Within r2SCAN+rVV10, cubic YZn (100) on top of cubic BaNbO3 (100), fit 3 is found to have a work of separation of 2.26 J/m², a shortest distance across of 2.30 Å and a contact potential of 0.603 eV. fcc Al (100) on top of orthorhombic Ir2Si (001) was studied in r2SCAN+rVV10, where its work of separation equals 3.94 J/m², its shortest distance across equals 2.39 Å and its contact potential equals -0.848 eV. Within r2SCAN+rVV10, the NbC (100)/ML TiS3 contact (remark: the sheet didn't stay whole) is found to have a unrelaxed work of separation of 0.861 J/m², a spacing of 2.95 Å, a work function of the contact of 3.71 eV and a change of vacuum level on adding the sheet of 1.16 eV. Within r2SCAN, Y3ZrN4 (space group Cmmm) is found to have a net magnetic moment of 0.00 μB/atom. F-43m InP(110) on I4/mmm BaO2(110), fit 2 was studied in r2SCAN+rVV10 with HSE06 band edges, where its valence offset (film less substrate) equals 1.45 eV and its conduction offset (film less substrate) equals -1.03 eV. hexagonal BaAg5 (11-21) on top of hexagonal ScB2 (11-20) was studied in r2SCAN+rVV10, where its work of separation equals 2.16 J/m², its shortest distance across equals 2.21 Å and its contact potential equals -0.462 eV. Within r2SCAN+rVV10, Pm-3m HoHg(111) on P63mc BeO(10-10) is found to have a shortest distance across of 2.32 Å and an interface dipole of -0.241 eV. Within r2SCAN+rVV10, monoclinic Pt3Si (110) on top of tetragonal TiSb2 (112) is found to have a work of separation of 2.56 J/m², a shortest distance across of 2.61 Å and a contact potential of 0.979 eV.